Calculated properties

With transition-state theory on rev-vdW-DF2//r2SCAN+rVV10, we obtain for the reaction Si3H8(g) → SiH(SiH3)2* + H* (dissociative adsorption) at the two atoms of the upper terrace's last dimer (bare Si and bare Si) on clean Si(001)-(2×1) with rebonded SB steps (periodic surface cell, 4.73 nm²) (remark: r2SCAN+rVV10 missed its lab check on barriers; the steps were kept buckled, though a level form with spins is lower in some methods) a lg(r/s⁻¹) per free surface site, gas → TS, 1 Torr, 400 °C of 2.6, a lg(r/s⁻¹) per free surface site, gas → TS, 1 Torr, 600 °C of 2.2, a lg(r/s⁻¹) per free surface site, gas → TS, 1 Torr, 800 °C of 2.0, a lg(r/s⁻¹) per free surface site, gas → TS, 1 Torr, 1000 °C of 1.9, a log10 of the rate constant in s⁻¹ from the adsorbed state at 400 °C of 8.9 and a log10 of the rate constant in s⁻¹ from the adsorbed state at 600 °C of 9.8.